Simulation summary

formula; system; theory; remark; result
the reaction Ti(NH2)Br4* → Ti(NH)Br4* + H* on N/Ti-terminated TiN(100); -; rev-vdW-DF2; this method puts whole depositions too far uphill; energy of reaction with all species adsorbed separately 0.83 eV
a-Si3N4 with an areal density of 4.3 per nm² for NH2 and 4.3 per nm² for NH; "tetrakis(dimethylamido)hafnium adsorbed on a full inhibitor layer of trichloro(propyl)silane (bound by Si(nPr)Cl3 + H* → SiC3H7Cl2* + HCl; 2.6 per nm²), less one molecule per cell,, 1.16 nm² supercell, gas pressure 10 Pa"; transition-state theory on r²SCAN+rVV10; "not checked against measurements; a better pose may have been missed; one patch of a glass that a learned potential made; the slab has a lower form; with estimated vibrations"; log10 θ_mol,eq (fractional, non-reactive) at 250 °C -10.0
hexafluorobutadiene adsorbed on amorphous SiO2 with 4.1 OH per nm²; coverage 0.69 per nm², intact; r²SCAN+rVV10; "this method missed its lab check; one small patch, and a learned potential made the glass; the surface is metastable, as it has a lower form"; E_ads (negative for stable adsorption) -0.74 eV
bare W(110) versus methylated amorphous SiO2 (a model of SiOCH), with 2.8 Si-CH3 and 1.4 OH per nm²; "initial uptake of bis(ethylcyclopentadienyl)ruthenium after the inhibitor butanal (100 Pa; a layer with a one-molecule gap in each cell wherever it stays), precursor supplied at 10 Pa"; transition-state theory on rev-vdW-DF2//r²SCAN+rVV10 (no better than guessing on published processes); "this method missed its lab check on sticking probabilities; first steps on ideal surfaces, not a film's selectivity; one patch of a glass that a learned potential made; the limits are for a further step that takes 1 s or no time; the slab may have a lower form; this approach missed its lab check on selectivity; uptake on SiOCH may be too high; uptake on W(110) may be too high"; "lower limit of the common logarithm of the W(110)-to-SiOCH uptake-rate ratio at 150 °C 16.8; log10(uptake rate on W(110) / uptake rate on SiOCH) at 150 °C, upper limit 19.8"
acetylacetone (enol) adsorbed on bare monoclinic HfO2(-111); intact molecule, surface coverage 0.76 nm^-2; r²SCAN+rVV10; at best metastable, as a reacted form is lower in r2SCAN+rVV10; "net Bader charge of the adsorbate -0.10 e; vacuum level shift upon adsorption -0.48 eV"
adsorbed Ir5 cluster on otherwise adsorbate-free wurtzite ZnO(10-10); most favorable adsorption geometry found, cluster unreacted with the surface; r²SCAN+rVV10; "this method missed its lab check; a larger cell may hold a lower, longer shape; rests on an intact structure that is metastable against reacting with the surface; the flat form isn't level"; "energy gain per atom on clustering of isolated adatoms (positive if clustering is favorable) 2.25 eV; ΔE for detaching one adatom to infinite separation on the surface 2.96 eV; energy per atom relative to the bulk metal 2.57 eV; cluster binding energy per atom with respect to atoms in vacuum (> 0 if bound) 5.01 eV; energy to split into supported clusters of 3 and 2 atoms 3.07 eV"
bare Mo(110); "reaction MoO2Cl2 → MoO2Cl* + Cl* at a full inhibitor layer of C6H6 (bound by C6H6 → C6H5* + ½ H2; 2.6 per nm²), 1.54 nm² cell, gas at 10 Pa"; transition-state theory on r²SCAN+rVV10; "not checked against measurements; from a constrained structure, not a true saddle; the inhibitors move aside, over an unknown barrier; the rate leaves out the wait in a deeper state, so may be far too fast; the top may be a constrained point on the way into the layer; with estimated vibrations"; "lg(r_net / s⁻¹) per site, competing pathways excluded, T = 250 °C 4.2; lg(r_net / s⁻¹) per site, competing pathways excluded, T = 400 °C 4.1; lg(r_net / s⁻¹) per site, competing pathways excluded, T = 550 °C 3.6"
short-circuited Al(001)/BaTiO3(001)/Al(001) capacitor with a tetragonal P4mm film; 17 cation planes thick, ending in BaO, fcc Al strained to fit the film, abrupt single-domain model; PBEsol with a finer k-mesh on r²SCAN+rVV10 geometries; "the same calculation in HSE06 missed its lab check; an electrode reconstructed; sensitive to spin; carriers spilled into the film in r2SCAN+rVV10, so barriers and fields reflect a pinned band edge, not the interface; rough, as the potential in the film isn't linear"; "Φ_n (P pointing away from the interface) -0.37 eV; electron Schottky barrier height with polarization pointing toward the interface -0.41 eV; Schottky barrier for holes Φ_Bp (P away from the contact) 2.15 eV; hole barrier Φ_h at the interface with positive bound polarization charge 2.19 eV"
hydroxylated anatase TiO2(001), with 4.7 terminal OH per nm²; reaction O-H* + ZnEt2 → O-ZnEt* + C2H6 (first ligand exchange), 1.28 nm² cell; rev-vdW-DF2//r²SCAN+rVV10; not checked against measurements; "adsorption energy before reaction (negative if bound) -0.50 eV; energy of the separated products relative to the separated reactants -1.64 eV; reaction energy excluding product desorption (separated reactants to adsorbed products) -1.80 eV; desorption energy of the volatile product 0.16 eV"
gas-phase dissociative ionization e⁻ + Ta(NtBu)(NMe2)3 → Ta(NtBu)(NMe2)2 + NMe2⁺ + 2 e⁻; -; r²SCAN-D4//ωB97X-D3(BJ); "not checked against measurements; a ground state's spin is unsure; the ion is taken intact, though it has a lower isomer"; 0 K thermochemical threshold energy 12.36 eV
an extra Li atom in amorphous TiN; relaxed from the largest voids, mean over sites; r2SCAN; a learned potential made the glass; "q_Bader(Li) at the lowest-barrier saddle point 0.85 e; atoms-in-molecules (AIM) volume of Li at the saddle of the easiest diffusion jump 3.0 Å³; atomic magnetic moment of Li at the saddle of the minimum-barrier hop 0.0 μB; closest-atom distance from Li at the transition state of the lowest-barrier diffusion hop 1.97 Å"
monoclinic Pt3Si; -; optB88-vdW//rev-vdW-DF2; -; heat of formation at 298 K from harmonic phonons -0.465 eV per atom
amorphous In-Ga-Zn oxide (In:Ga:Zn = 4:2:3); "O atom (of a hydroxyl; neighbours Ga at 1.95 Å (which has 3 O), Zn at 2.26 Å (4 O), In at 2.35 Å (5 O); H at 1.022 Å; 1.02 Å from the defect) at interstitial H (charge -1; as a hydroxyl; nearest metals Zn at 2.3 Å, Ga at 2.3 Å, Zn at 2.6 Å, Zn at 2.7 Å and In at 2.7 Å)"; HSE06 ΔSCF on r²SCAN geometries; "a learned potential made the glass; metals trap two of the electrons, and in HSE06 such forms are almost never as stable as charge +1; without the cell's charged background, about 0.2 eV higher per unit of positive charge"; O 1s XPS binding energy shift vs. the mean over O atoms in the defect-free film 0.68 eV
gas-phase reaction AlCl2(NHEt) → AlCl2 + NHEt; -; ωB97M-V//PBE0-D3(BJ); not checked against measurements; "bond dissociation enthalpy at 298 K 421.8 kJ mol⁻¹; free energy change ΔG for the reaction at 298 K, 1 bar 370 kJ mol⁻¹; free energy change ΔG for the reaction at 500 K, 1 bar 333 kJ mol⁻¹; free energy change ΔG for the reaction at 700 K, 1 bar 296 kJ mol⁻¹"
amorphous In-Ga-O with In:Ga = 1:1; O atom (neighbours Ga at 1.86 Å (which has 4 O), In at 2.11 Å (5 O), In at 2.17 Å (5 O)), defect-free quenched configuration #2, spectral broadening 1 eV, measured ZnO peak used as the energy calibration standard; r²SCAN with a full core hole; "not checked against measurements; a learned potential made the glass"; "X-ray absorption cross-section σ at O K-edge peak 1 of 3 1.07 Mb; σ_abs at O K-edge peak 2 of 3 0.87 Mb; absolute height of the 3rd of 3 oxygen K-edge absorption peaks 0.37 Mb"
amorphous phase of In-Ga-Zn-O with 1:3:2 cation stoichiometry; 96 O atoms, pristine structure from quench run 2; r2SCAN; "not checked against measurements; a learned potential made the glass"; "standard deviation of per-atom O 1s binding-energy shifts in the initial-state approximation 0.38 eV; minimum minus mean O 1s binding energy in the initial-state approximation -0.84 eV; highest initial-state O 1s binding energy minus the mean for the same atoms 1.16 eV"
6-atom silver nucleus on the surface of monolayer WS2; without surface reaction; HSE06+D3(BJ)//r²SCAN+rVV10; "the same calculation in r2SCAN+rVV10 missed its lab check; the flat form isn't level"; energy of the heaped or upright form less the flat-lying form -0.19 eV
gas-phase elimination of atomic iodine from BI2⁺ yielding BI⁺; -; ωB97M-V//ωB97X-D3(BJ); not checked against measurements; fragmentation energy at 0 K 4.52 eV
amorphous InGaZnO4 with 6.9 OH per nm²; "reaction O-H* + Ru(tmm)(CO)3 → O-Ru(CO)3(tmm·H)* (Ru(tmm)(CO)3 = tricarbonyl(trimethylenemethane)ruthenium) at a full inhibitor layer of butanethiol (bound by BuSH + OH* → C4H9S* + H2O; 5.2 per nm²), 1.16 nm² cell, gas at 10 Pa"; transition-state theory on HSE06-D3(BJ)//r²SCAN+rVV10; "not checked against measurements; from a constrained structure, not a true saddle; one patch of a glass that a learned potential made; the final products' energy is unknown; the slab has a lower form; with estimated vibrations"; "lg(r_net / s⁻¹) per site, competing pathways excluded, T = 150 °C -57.7; lg(r_net / s⁻¹) per site, competing pathways excluded, T = 250 °C -46.8; lg(r_net / s⁻¹) per site, competing pathways excluded, T = 350 °C -39.4"
vapor-phase oxidative addition (OA) step PtCl2(CO) + CH4 → PtH(CH3)Cl2(CO); -; PW6B95-D3(BJ)//ωB97X-D3(BJ); the same calculation in ωB97M-V missed its lab check on activation energies; enthalpic barrier at 298 K from infinitely separated reactants along the singlet reaction path 55.8 kJ mol⁻¹
atomic I overlayer on the Si-Ti co-terminated (0001) face of Ti5Si3; cell cross-section 1.44 nm^2; RPBE//rev-vdW-DF2; "not checked against measurements; its magnetic state may differ from rev-vdW-DF2's"; "mean formation energy per adsorbate at 2.1 per nm², against I2(g) -2.39 eV; mean formation energy per adsorbate at 4.2 per nm², against I2(g) -1.57 eV; mean formation energy per adsorbate at 6.3 per nm², against I2(g) -1.20 eV; mean formation energy per adsorbate at 7.6 per nm², against I2(g) -0.84 eV; mean formation energy per adsorbate at 9.0 per nm², against I2(g) -0.55 eV"
an isolated pair of neutral B and In atoms; lowest electronic state found, spin-unrestricted; scalar-relativistic r²SCAN; -; "spin-squared expectation value ⟨S²⟩ at 1.5 Å 2.01; spin-squared expectation value ⟨S²⟩ at 1.6 Å 2.07; spin-squared expectation value ⟨S²⟩ at 1.8 Å 2.16; spin-squared expectation value ⟨S²⟩ at 2 Å 2.12"
gas-phase reaction BH2OC(CH3)(CHC(CH3)(O)) → BHOC(CH3)(CHC(CH3)(O)) + H; -; a collision-limit estimate on CCSD(T)//PBE0-D3(BJ) with Lindemann falloff; not checked against measurements; log10 of the upper limit to the rate constant in s⁻¹ at 300 °C in 100 Pa of N2 -5.6
rock salt GaN with Be on 8.33% of the cation sites and O on 8.33% of the anion sites; stress-free, one quasi-random Ga44Be4N44O4 cell; r²SCAN+rVV10; -; volume/cation 18.53 Å³